Calculated properties

## Sc6InAlN8 (R3m)
r²SCAN results
mean atomic volume: 11.1 Å³/atom

## Rb4HClBr2 (#10)
PBEsol+D3(BJ) results
mean electronic dielectric constant ε∞: 2.576
static refractive index n(0) averaged over directions: 1.605

## AgNiTi2 (#123)
BEEF-vdW results
calculated E_gap: 0.00 eV

## Fr2PIBr4 (#107)
PET-MAD-S 1.6 (machine-learned potential) results
second-order elastic constant C44: 8.75 GPa
maximum phonon frequency at Γ (simulation cell): 316.1 cm^-1
mixing energy relative to Fr2PBr5 and Fr2PI5 in the I4mm structure: 11.69 meV/atom
isotropic Poisson ratio (VRH): 0.307
vL (polycrystal): 2.118 km/s
polycrystalline transverse sound velocity: 1.117 km/s

## PdPt (#194)
HISS results
mean atomic volume: 14.9 Å³/atom

## Pb5S2Se2Te (#160), uniaxially strained by +2% along [0001], zero transverse strain
MACE-MPA-0 (machine-learned potential) results
remark: without LO-TO splitting
top zone-centre optical mode: 233 cm^-1

## Hf2GeN (#194)
PBEsol results
frequency of the lowest Γ-point optical mode (negative values denote imaginary frequencies): 62.92 cm^-1

## NbAg3SeTe3 (#160)
r²SCAN results
density ρ: 5.654 g/cm3
mean nearest-neighbour (NN) spacing: 2.617 Å
lattice constant a: 8.867 Å
unit cell dimension c: 11.37 Å
average Ag-site bond length (6 nearest neighbors): 2.878 Å

## InPd2 (#160)
r²SCAN results
electrical resistivity at 300 K: 9.7 μΩ·cm

## InAl2P2As (Imm2)
PBE0-1/3 results
calculated minimum direct band gap: 3.159 eV

## SnSrRb2S4 (#121)
LDA+SOC results
remark: doubtful: it includes the strain energy of another functional's geometry
formation energy per atom: -1.29 eV atom⁻¹

## MnP-type iridium monosilicide
MACE-MPA-0 (machine-learned potential) results
formation energy per atom: -0.71 eV atom⁻¹
observed: formation enthalpy = -128 kJ/mol (298 K)